Computed values

[r²SCAN] Ir4YB4 (P42/n): magnetic moment per atom = 0.00 μB/atom
[HSEsol] CdIn16Ge7Te32 (I-4): magnetic moment per atom = 0.00 μB/atom
[r²SCAN] InPd14Mg (P4/mmm): magnetic moment per atom = 0.00 μB/atom
[r²SCAN+rVV10] Zr3MgSr2O9 (P4/mmm): magnetic moment per atom = 0.00 μB/atom
[r²SCAN] Zr7PtO16 (P1): magnetic moment per atom = 0.00 μB/atom
[r²SCAN] Cd3K2Cs2O5 (P-1): magnetic moment per atom = 0.00 μB/atom
[r²SCAN+rVV10] MgHgSe2 (Pmn21): magnetic moment per atom = 0.00 μB/atom
[r²SCAN] Zr7O11N2 (P1): magnetic moment per atom = 0.00 μB/atom
[r²SCAN] CaY3Ag4 (P4/mmm): magnetic moment per atom = 0.00 μB/atom
[r²SCAN+U] scheelite-type barium molybdate(VI): magnetic moment per atom = 0.00 μB/atom
[r²SCAN] Zr2LiN3 (Cmcm): magnetic moment per atom = 0.00 μB/atom
[r²SCAN+rVV10] La4Bi3Se (P2/c): magnetic moment per atom = 0.00 μB/atom
[r²SCAN] Cd2SeS (P3m1): magnetic moment per atom = 0.00 μB/atom
[HSE06+D3] N8H32SnTe3Br24 (Pm-3m): magnetic moment per atom = 0.00 μB/atom
[r²SCAN+rVV10] Bi8Se7 (P-3m1): magnetic moment per atom = 0.00 μB/atom
[r²SCAN] AuV2C (P63/mmc): magnetic moment per atom = 0.00 μB/atom
[r²SCAN] MnFeCo2 (P4/mmm): magnetic moment per atom = 2.27 μB/atom
[r²SCAN+U] Fe3MnO5 (Cmcm) (remark: the magnetic order is undecided): magnetic moment per atom = 0.00 μB/atom
[r²SCAN+U] lithium nickel vanadate (P4322) (remark: the magnetic order is undecided): magnetic moment per atom = 0.29 μB/atom
[HSE] Zn3Ba2As2O2 (I4/mmm): magnetic moment per atom = 0.00 μB/atom
[revTPSS] IrMo2B2 (Pnnm): magnetic moment per atom = 0.00 μB/atom
[r²SCAN] ordered Hf0.5Ti0.5Ru (P4/mmm): magnetic moment per atom = 0.00 μB/atom
[r²SCAN] Al3Pd2La (P6/mmm): magnetic moment per atom = 0.00 μB/atom
[r²SCAN] ScZr2NbC4 (Cmmm): magnetic moment per atom = 0.00 μB/atom
[r²SCAN] LuPt2Ge (Pnma): magnetic moment per atom = 0.00 μB/atom
[r²SCAN] CuTe2 (Pa-3): magnetic moment per atom = 0.00 μB/atom
[r²SCAN] SnCo3Ti2 (P-3m1): magnetic moment per atom = 0.50 μB/atom
[GGA-PBEsol] copper aluminium ditelluride (I-42d): magnetic moment per atom = 0.00 μB/atom
[r²SCAN] Rb2Se2 (P-62m): magnetic moment per atom = 0.00 μB/atom
[r²SCAN] W3Ge4 (I4/mmm): magnetic moment per atom = 0.00 μB/atom
[r²SCAN] AlFe3Mn4 (C2/m): magnetic moment per atom = 0.00 μB/atom
[r²SCAN] NbSiSb (P4/nmm): magnetic moment per atom = 0.00 μB/atom